Calculated properties

r2SCAN run on hexagonal LiAu5 (P6/mmm, No. 191) finished: shear modulus = 27 GPa, Young's modulus = 75 GPa